Computed values

BiAs₇S₁₂ in No. 6, -1.6% biaxial strain in the (010) plane by rVV10 => V/N 23 Å³ per atom
Pt₂NiSi₃ in No. 160, -3% biaxial strain in the (11-20) plane by rev-vdW-DF2 => density of electronic states g(E) within roughly 0.2 eV on either side of the Fermi level 0.428 states/eV per atom
W₂IrPtNi₂ in No. 99 by r²SCAN => V/N 14 Å³ per atom
MnF₃ (manganese(III) fluoride) in No. 221, spins alternating (111) planes by OFR2 => calculated energy gap 0.0 eV
Nb₃VO₁₀ in No. 1, +1.6% biaxial strain in the (001) plane, other dimensions held by PET-OMAD-S (machine-learned potential) => ΔE vs. the undeformed cell 4.682 meV atom⁻¹, mean in-plane stress σ∥ (positive = tensile) 3.840 GPa
TaWSn₂S₈ in No. 156, on the lattice of TaWV2S8 by rVV10 => bulk modulus B 80 GPa
TaGeW2Si2 in Amm2, at 5 GPa by PBEsol => density of electronic states g(E) within roughly 0.2 eV on either side of the Fermi level 0.568 states/eV per atom
Cd₂PbSiBi₄ in No. 121 by PET-OMat-S (machine-learned potential) => frequency of the lowest Γ-point optical mode (negative values denote imaginary frequencies) 19.80 1/cm
TiZrPtS₆ in No. 156 by rev-vdW-DF2 => V/N 20 Å³ per atom
Sc₂Ta₂BC₂ in No. 1 by r²SCAN+SOC (remark: doubtful: it includes the strain energy of another functional's geometry) => formation energy per atom -0.6 eV per atom
LuAu2 in P6/mmm, +1.2% uniaxial strain along [0001] by PBEsol => V/N 20 Å³ per atom
Zr₃Ga₄ in No. 71, -1% biaxial strain in the (001) plane by r²SCAN => V/N 18 Å³ per atom
Rb₅AgO₂Se in No. 123 by r²SCAN => calculated energy gap 1.6 eV
ordered Sr₀.₅Ca₀.₅Co₂C₂ in No. 97 by r²SCAN+rVV10 => V/N 15 Å³ per atom
MgCdGe in No. 216 by PET-OMAD-S (machine-learned potential) => V/N 22 Å³ per atom
Ca₈Te₃SeF₈ in No. 12 by PBEsol (remark: doubtful) => direction-averaged hole mass mh (harmonic mean) 0.503 m0
wurtzite-stannite copper zinc silicon sulfide, +1.5% uniaxial strain along [001] by MGGAC => strong-absorption onset (α = 10 μm⁻¹) 3.412 eV, 589 nm reflectivity 20.33 %, refractive index at 589 nm 2.642, imaginary part of the refractive index at 589 nm 0.001, refractive index at 193 nm 2.628, imaginary part of the refractive index at 193 nm 1.265
ordered Ta₀.₁₂₅Nb₀.₈₇₅ in No. 71 by PET-MAD-S 1.6 (machine-learned potential) => bulk modulus B 109 GPa
ZrV₅Cr₂ in No. 139 by HSE06 => density of electronic states g(E) within roughly 0.2 eV on either side of the Fermi level 1.189 states/eV per atom
ordered W₀.₇₅Mo₀.₂₅Se₀.₅Te₁.₅ in No. 156 by rev-vdW-DF2 => formation energy per atom -0.2 eV per atom
Sc2TiO in P63/mmc by PBEsol => formation energy per atom -1.5 eV per atom
PtAgIr₆ in No. 123 by r²SCAN => lattice constant a 3.891 angstrom, c-axis length 7.738 angstrom, calculated density 20.64 g/cc, nearest-neighbor distance averaged over all atoms 2.725 angstrom
Co₅Ge in No. 164, at 10 GPa by HSE06 => V/N 11 Å³ per atom
ordered PbMgS₀.₅Se₁.₅ in No. 99, at 1.5 GPa by M06-HF => calculated direct gap Eg,dir 6.053 eV
MoAg4 in I4/m by MACE-MPA-0 (machine-learned potential) => bulk modulus B 101 GPa
WMo2SiN2 in P4mm by LDA => density of electronic states g(E) within roughly 0.2 eV on either side of the Fermi level 0.437 states/eV per atom
C10H12N2O8S2 in P-1, -2% biaxial strain in the (001) plane by HSE06+D3 => calculated direct gap Eg,dir 5.179 eV
FeCo4Zn in C2/m by PBEsol+DMFT => max. long-lived d moment (PM state) 1.974 μB, largest equal-time local magnetic moment of any d shell 2.426 μB
KBaI₂Br in No. 47, at 1.5 GPa, started as Pmmm by LDA => calculated energy gap 2.6 eV
Ca₂InSbO₆ in No. 146 by SevenNet-0+D3(BJ) (machine-learned potential) => frequency of the lowest Γ-point optical mode (negative values denote imaginary frequencies) 147.5 1/cm
Ge₅Si₁₀C in No. 156, +2% biaxial strain in the (0001) plane by r²SCAN => V/N 20 Å³ per atom
RbNiO₆I in No. 149, at 3 GPa by r²SCAN (remark: doubtful) => direction-averaged hole mass mh (harmonic mean) 3.849 m0